| compound | functional | remark | result |
|---|---|---|---|
| Zn adatom on Cu(110) | transition-state theory on r²SCAN+rVV10 | this method missed its lab check on barriers; the prefactor is assumed, and may be tenfold off | site-exchange rate per path with a top-layer atom, 25 °C 1.4e+07 s⁻¹; site-exchange rate per path with a top-layer atom, 100 °C 1.6e+08 s⁻¹; site-exchange rate per path with a top-layer atom, 250 °C 2.4e+09 s⁻¹; site-exchange rate per path with a top-layer atom, 400 °C 1.1e+10 s⁻¹ |
| single Cu adatom on the Al(111) surface alloy with 25 at.% Mg in the outermost layer | transition-state theory on PBEsol with r²SCAN+rVV10's prefactor | not checked against measurements; the added element's arrangement is assumed; the prefactor is assumed, and may be tenfold off | site-exchange rate per path with a top-layer atom, 25 °C 1.1e+07 s⁻¹; site-exchange rate per path with a top-layer atom, 100 °C 1.4e+08 s⁻¹; site-exchange rate per path with a top-layer atom, 250 °C 2.6e+09 s⁻¹; site-exchange rate per path with a top-layer atom, 400 °C 1.3e+10 s⁻¹ |
| single Co adatom on one layer of pseudomorphic Cu on Pt(111) | transition-state theory on r²SCAN+rVV10 | not checked against measurements; it's partly embedded in the top layer; the added element's arrangement is assumed; the prefactor is assumed, and may be tenfold off; only a scale, as the barrier is under 3 kT | site-exchange rate per path with a top-layer atom, 250 °C 2.4e+11 s⁻¹; site-exchange rate per path with a top-layer atom, 400 °C 4.6e+11 s⁻¹ |